First-principles data

Zr₃Cd₂ in No. 139
functional: PBEsol
electron-phonon-coupling-weighted log-average phonon energy: 13.0 meV
clean-limit London penetration depth: 58 nm
superconducting coherence length in the clean limit: 585 nm
product λ⟨ω²⟩ of EPC constant and mean square phonon frequency: 111 meV²
B_c(0 K): 8 mT

Sc3BN in P3m1
functional: PBEsol
electron-phonon-coupling-weighted log-average phonon energy: 18.8 meV
clean-limit London penetration depth: 95 nm
superconducting coherence length in the clean limit: 124 nm
spread of SC gap Δ(k) over the FS: 62 %
product λ⟨ω²⟩ of EPC constant and mean square phonon frequency: 478 meV²

HfTiTc in No. 107
functional: PBEsol
electron-phonon-coupling-weighted log-average phonon energy: 15.4 meV
clean-limit London penetration depth: 66 nm
superconducting coherence length in the clean limit: 21 nm
spread of SC gap Δ(k) over the FS: 69 %
product λ⟨ω²⟩ of EPC constant and mean square phonon frequency: 321 meV²
clean-limit depairing current density: 108 MA/cm²

CuAlSi in No. 216
functional: PBEsol
electron-phonon-coupling-weighted log-average phonon energy: 18.1 meV
product λ⟨ω²⟩ of EPC constant and mean square phonon frequency: 183 meV²

Ba₂Pd in No. 164
functional: PBEsol
electron-phonon-coupling-weighted log-average phonon energy: 6.2 meV
product λ⟨ω²⟩ of EPC constant and mean square phonon frequency: 7 meV²

CaIr₂Si₂ in No. 139
functional: r2SCAN
electron-phonon-coupling-weighted log-average phonon energy: 23.2 meV
λ⟨ω²⟩ (r2SCAN): 201 meV²

Ti₃N₂H in No. 160
functional: PBEsol
electron-phonon-coupling-weighted log-average phonon energy: 39.6 meV
clean-limit London penetration depth: 51 nm
superconducting coherence length in the clean limit: 344 nm
spread of SC gap Δ(k) over the FS: 44 %
product λ⟨ω²⟩ of EPC constant and mean square phonon frequency: 1137 meV²

CrB-type ThPt
functional: PBEsol
electron-phonon-coupling-weighted log-average phonon energy: 7.7 meV
product λ⟨ω²⟩ of EPC constant and mean square phonon frequency: 31 meV²